harmonic transition-state theory on r²SCAN+rVV10//rev-vdW-DF2 gives the surface reaction CH3CH2I* → CH2CH2I* + H* over Ru(0001) in the presence of 2.5 adsorbed acac groups per nm² (1.59 nm² cell, acac: acetylacetonate) (remark: the same calculation in rev-vdW-DF2 missed its lab check on clean surfaces' barriers; an adsorbed state may be short-lived; the barrier may be too high, as the path starts above the reactants' lowest state) a log10 of the backward rate constant in s⁻¹ (300 °C, per site at unit coverages) of 2.4.
harmonic transition-state theory on optB88-vdW//rev-vdW-DF2 gives O3(ads) → O2(ads) + O(ads) on Ir(111) at a CO precoverage of 7.8 nm⁻² (1.03 nm² cell) (remark: the same calculation in rev-vdW-DF2 missed its lab check on clean surfaces' barriers; the layer rearranges into a higher form than its reference, and a lower one may exist; no saddle, as the path falls straight to the products) a log10 of the backward rate constant in s⁻¹ (300 °C, per site at unit coverages) of -4.3 and a log10 of the reaction probability per collision from the gas (300 °C, if the layer doesn't block it) of 0.0.